Calculated properties

| Formula | Symmetry | Case | Method | Remark | Result |
|---|---|---|---|---|---|
| Ti6Rh7Al16 | Fm-3m | Pt substituting for Rh (site 1 of 2), 1 in 7 | PBEsol | - | DOS within ~0.4 eV of EF 0.493 states/eV per atom |
| Y5Pd4Ga | P4/mmm | - | HSE06 | - | DOS within ~0.2 eV of EF 0.471 states/eV per atom |
| orthorhombic SeV | Cmcm, orthorhombic | point defect Fe_V, 1 out of 16 | PET-OMat-S (machine-learned potential) | doubtful | energy of substitution 0.9 eV |
| NaBaGaF6 | P312 | neutral Ga interstitial, 27-atom cell | r2SCAN | - | total spin moment ms of the cell 1 μ_B; largest single-site spin moment (m_max) 0.133 μ_B |
| tetragonal GeO4Zr | I4_1/a, tetragonal | - | rigid-ion Morse (force field) | - | elastic stiffness constant C44 89.39 GPa; Poisson's ratio (Hill) 0.296; aggregate compressional wave velocity VP 8.201 km s⁻¹; shear sound speed (polycrystalline) 4.412 km s⁻¹; Debye temperature derived from elastic moduli 669.0 K |
| monoclinic Al7As7InP | Cm, monoclinic | point defect V_As[0] (site 1 of 5), 32-atom supercell, elemental reference states | HSE06 | doubtful: it includes the strain energy of another functional's geometry | E_form 4.5 eV |
| tetragonal Pt8Ti | I4/mmm, tetragonal | point defect Li_Pt (next to 11 Pt and 1 Ti), 4.17% Li doping | MS-PBEl | - | DOS within ~0.4 eV of EF 0.735 states/eV per atom |
| orthorhombic C2CuN3 | Cmcm, orthorhombic | point defect Sc_Cu, 1 out of 6 | HSE06+D3(BJ) | doubtful: the k-points may have missed a band edge, or a crossing of bands | calculated ε(lowest unoccupied) − ε(highest occupied) 0.020 eV |
| trigonal Al3Ga2InP6 | P3m1, trigonal | point defect Ga_P[0] (next to 4 Ga), supercell of 48 atoms | LDA | doubtful | total spin moment ms of the cell 0.016 μ_B |
| orthorhombic Au2I4RbTl | I222, orthorhombic | (001)-oriented surface, d_slab = 4.3 Å | HSE06 | - | VBM depth below vacuum 6.5 eV |
| orthorhombic ordered K0.6Na0.4I | Immm, orthorhombic | (100)-oriented surface, d_slab = 9.5 Å | HSE12s | - | calculated smallest direct gap 4.284 eV |
| LaCrOSe2 | C2/m | (010) surface, 7.7 Å film | r2SCAN+rVV10 | - | electron affinity (EA) 3.6 eV |